## Cd1 Si1 Sr1 [P6_3/mmc, no. 194], at the lattice parameters of SrAgSi
DFT (PBEsol) results
N(E) within ~0.2 eV of EF: 0.337 states/eV per atom
directionally averaged bare plasma frequency: 2.844 eV
Drude ħω_p (ab-plane component): 3.307 eV
ħω_p,c: 1.548 eV
ρ0λ averaged over transport directions: 32.14 10⁻¹⁶ Ω m²
resistivity–mean free path product in the basal plane: 24.79 10⁻¹⁶ Ω m²

## Al1 Pt1 Ta1 [F-43m, no. 216]
M06-2X results
calculated minimum direct energy gap: 3.634 eV